Simulation summary

Calculations on WInO4(010) surface (#14) (7.2 Å thick layer) with GGA-PBEsol yield a surface formation energy of 0.91 J m-2.
Calculations on Cd4HgSeTe4(010) surface (#8) (6.8 Å thick layer) with GGA-PBEsol yield a surface formation energy of 0.27 J m-2.
Calculations on the (100) surface of KInSe (Cmcm) (12.1 Å film) with GGA-PBEsol yield a surface formation energy of 0.56 J m-2.
With MACE-MPA-0 (machine-learned potential), we obtain for the (11-20) surface of UPt2Sn (P63/mmc) (6.2 Å film) a surface formation energy of 1.09 J m-2.
With GGA-PBEsol, we obtain for V3Cr4(11-20) surface (#160) (6.1 Å thick layer) a surface formation energy of 3.39 J m-2.
Calculations on PtSeTe(010) surface (#11) (9.8 Å thick layer) with rev-vdW-DF2 (remark: doubtful: it includes the strain energy of another functional's geometry) yield a surface formation energy of 1.03 J m-2.
Calculations on the (111) surface of Ni2As (Fm-3m) (9.3 Å film) with LDA (remark: doubtful: it includes the strain energy of another functional's geometry) yield a surface formation energy of 1.03 J m-2.
Calculations on CsRbTlBi(010) surface (#44) (9.4 Å thick layer) with HISS (remark: doubtful: it includes the strain energy of another functional's geometry) yield a surface formation energy of 0.20 J m-2.
Calculations on Pt3Ag2(101) surface (#139) (8.3 Å thick layer) with EAM (force field) yield a surface formation energy of 1.92 J m-2.
With SevenNet-0 (machine-learned potential), we obtain for CdZn2O3(010) surface (#9) (10.1 Å thick layer) a surface formation energy of 0.77 J m-2.
With r²SCAN+SOC, we obtain for Ga2AlSb3(10-10) surface (#186) (11.2 Å thick layer) (remark: doubtful: it includes the strain energy of another functional's geometry) a surface formation energy of 0.51 J m-2.
Calculations on the (100) surface of TiIn2 (Cmmm) (8.5 Å film) with BEEF-vdW (remark: doubtful: it includes the strain energy of another functional's geometry) yield a surface formation energy of 0.81 J m-2.